Q: What does r²SCAN give for the recoil ejection of SiCl from the surface of H-capped Si(111) (one H per first-layer Si) functionalized with 0.9 Cl per nm² by displacement of H (center-of-mass impulse on SiCl along the outward normal, with its Si atom 2.09 Å below the highest atom and 3 Si-Si bonds to the substrate, cell area 1.15 nm², T = 0 K) (remark: Bader's method divides the host's own bonds unreliably)?
A: The net Bader charge of the kicked silicon atom prior to recoil is 0.46 e and the mean Bader charge ⟨q_Si⟩ of its bonding partners before the recoil is 0.04 e.